LaPd2Sb2 (No. 139) was studied in r²SCAN, where its unscreened Drude ħω_p equals 4.10 eV, its lowest principal unscreened plasma frequency equals 3.92 eV, its lowest plasmon excitation energy equals 12.98 eV, its absorptance averaged over the solar spectrum in the opaque limit equals 46 %, its daylight transmittance of a 10 nm film equals 28 % and its width of the hyperbolic region equals 0.00 eV.
SiO2 (silicon(IV) oxide) (No. 12) was studied in r²SCAN, where its per-atom electron population of the occupied Si(3p) states equals 0.9, its occupied Si 3p band center relative to the valence band maximum equals -4.78 eV, its per-atom electron population of the occupied O(2p) states equals 5.2 and its occupied O 2p band center relative to the valence band maximum equals -2.88 eV.
Rh2TaIn (No. 123) was studied in r²SCAN, where its L* (CIELAB colour) equals 79, its CIE a* equals 0.00, its CIELAB b* equals 6 and its C* equals 6.
Within r²SCAN, HfGa4Al (P21/m) is found to have an imaginary part of the interband dielectric function at 0.5 eV of 108, an imaginary part of the interband dielectric function at 0.75 eV of 67, an imaginary part of the interband dielectric function at 1 eV of 56, an imaginary part of the interband dielectric function at 1.25 eV of 50, an imaginary part of the interband dielectric function at 1.5 eV of 46 and an imaginary part of the interband dielectric function at 2 eV of 42.
Within r2SCAN+rVV10, ZnGaSnSb3 (No. 44) is found to have a L* (CIELAB colour) of 70, a CIE a* of 1, a CIELAB b* of -4 and a C* of 5.
Within r²SCAN, CaCoIrP2 (No. 119) is found to have a per-atom electron population of the occupied Co(3d) states of 8.0, a centre of gravity of the occupied Co 3d states with respect to the Fermi energy of -2.30 eV, a per-atom electron population of the occupied Ir(5d) states of 8.1, a centre of gravity of the occupied Ir 5d states with respect to the Fermi energy of -4.04 eV, a per-atom electron population of the occupied P(3p) states of 3.8 and a centre of gravity of the occupied P 3p states with respect to the Fermi energy of -5.38 eV.
CaLa2Y6 (No. 2) was studied in r²SCAN, where its net magnetization equals 0.00 μB per atom.
Hf4Ru3Ir (No. 139) was studied in r²SCAN, where its density of states at the Fermi level equals 0.42 per eV per atom.